Sr3PbTe4 in No. 123, (110)-oriented surface, 9.8 Å thick by vdW-DF2 → ionization potential 4.8 eV
YbBr2 in Pnnm, (010) surface, 16.9 Å film by r²SCAN (remark: doubtful: two programs disagree under PBEsol; 4f levels left out) → ionization potential 7.7 eV
GaAl2P3 in No. 36, (110)-oriented surface, 7.6 Å thick by PBEsol → ionization potential 5.8 eV
lead sesquioxide in No. 62, (001)-oriented surface, 5.9 Å thick by WC → ionization potential 5.3 eV
Tl2TiCl2Br4 in No. 12, (001)-oriented surface, 11.7 Å thick by HSE06 → ionization potential 7.4 eV
CaBiO2I in No. 107, (100)-oriented surface, 4.0 Å thick by LDA → ionization potential 6.1 eV
MgPb4Se5 in No. 12, (100)-oriented surface, 6.1 Å thick by vdW-DF-C09 → ionization potential 4.6 eV
N2SI2 in No. 14, freestanding sheet, 1-layer-thick film by rev-vdW-DF2 → ionization potential 5.6 eV
MgCd3Zn2S6, (10-10)-oriented film, ~12 Å thick ({11-20} of the parent hexagonal lattice), outermost S replaced by Te by TM → ionization potential 6.0 eV
SnSi3 in No. 44, (010)-oriented surface, H-terminated 13.2 Å slab by HSE06 → ionization potential 4.6 eV
GaAlSe3, Ge(Ga) in a sheet, 1 of 6 replaced by r²SCAN (remark: doubtful) → ionization potential 5.3 eV
YAsS4 in No. 2, freestanding sheet, 2-layer-thick film by HSE06+D3 → ionization potential 7.3 eV
InGa5Te3Se3, freestanding sheet by r²SCAN (remark: doubtful) → ionization potential 5.5 eV
SrTlO2Br in No. 11, (010)-oriented surface, 6.5 Å thick by HSE03 → ionization potential 6.1 eV
Sn2TeSe6, neutral Sn(Se) (next to 1 Sn and 2 Te) in a sheet, 27-atom supercell by r²SCAN+D3(BJ) (remark: doubtful) → ionization potential 5.7 eV
Rb2CdF2Cl2 in I4/mmm, (100) surface, 11.4 Å film by PBEsol → ionization potential 6.0 eV